{"compound": "gaseous ReF2⁺", "system": "quintet, cation of: rhenium difluoride", "method": "ωB97X-D3(BJ)", "net atomic charge of rhenium in the Hirshfeld scheme [e]": 1.17, "Hirshfeld net atomic charge on each fluorine [e]": -0.08, "unpaired spin population on rhenium from Hirshfeld analysis": 3.69, "per-atom F Hirshfeld spin population": 0.15}
{"compound": "gaseous Re(OH)4", "system": "name: tetrahydroxorhenium", "method": "ωB97X-D3(BJ)", "net atomic charge of rhenium in the Hirshfeld scheme [e]": 0.51, "Hirshfeld partial charge of each hydroxide ligand [e]": -0.13, "unpaired spin population on rhenium from Hirshfeld analysis": 0.80, "Hirshfeld spin population per hydroxo ligand": 0.05}
{"compound": "gaseous ReO(OMe)", "system": "name: methoxooxorhenium", "method": "ωB97X-D3(BJ)", "net atomic charge of rhenium in the Hirshfeld scheme [e]": 0.37, "Hirshfeld charge of the monatomic O ligand on the Re center [e]": -0.30, "charge on the MeO ligand from Hirshfeld population analysis [e]": -0.06, "unpaired spin population on rhenium from Hirshfeld analysis": 1.98, "Hirshfeld spin density on the terminal O of the central Re atom": -0.03, "Hirshfeld ρ_spin(OCH₃)": 0.04}
{"compound": "gaseous ReOF2⁺", "system": "triplet, cation of: difluorooxorhenium", "method": "ωB97X-D3(BJ)", "remark": "a ground state's spin is unsure", "net atomic charge of rhenium in the Hirshfeld scheme [e]": 1.23, "net atomic charge of oxygen in the Hirshfeld scheme [e]": -0.07, "Hirshfeld net atomic charge on each fluorine [e]": -0.08, "unpaired spin population on rhenium from Hirshfeld analysis": 1.85, "unpaired spin population on oxygen from Hirshfeld analysis": -0.08, "per-atom F Hirshfeld spin population": 0.12}
{"compound": "gaseous ReO3(NH2)⁺", "system": "doublet, cation of: amidotrioxorhenium", "method": "ωB97X-D3(BJ)", "net atomic charge of rhenium in the Hirshfeld scheme [e]": 1.03, "lowest Hirshfeld (stockholder) charge at any one oxygen centre [e]": -0.19, "highest Hirshfeld charge on any O atom [e]": -0.17, "Hirshfeld charge of the amido ligand [e]": 0.52, "unpaired spin population on rhenium from Hirshfeld analysis": -0.05, "lowest Hirshfeld spin population (Nα − Nβ) on one O atom": 0.02}
{"compound": "gaseous ReO3(OMe)", "system": "name: methoxotrioxorhenium", "method": "ωB97X-D3(BJ)", "net atomic charge of rhenium in the Hirshfeld scheme [e]": 0.93, "Hirshfeld charge on each terminal O atom bonded to the central Re [e]": -0.30, "charge on the MeO ligand from Hirshfeld population analysis [e]": -0.04}
{"compound": "gaseous ReO3(OH)", "system": "name: hydroxotrioxorhenium", "method": "ωB97X-D3(BJ)", "net atomic charge of rhenium in the Hirshfeld scheme [e]": 0.94, "Hirshfeld charge on each terminal O atom bonded to the central Re [e]": -0.29, "sum of Hirshfeld atomic charges over the OH ligand [e]": -0.07}
{"compound": "gaseous ReF4⁺", "system": "triplet, cation of: rhenium tetrafluoride", "method": "ωB97X-D3(BJ)", "net atomic charge of rhenium in the Hirshfeld scheme [e]": 1.22, "Hirshfeld net atomic charge on each fluorine [e]": -0.06, "unpaired spin population on rhenium from Hirshfeld analysis": 1.45, "per-atom F Hirshfeld spin population": 0.14}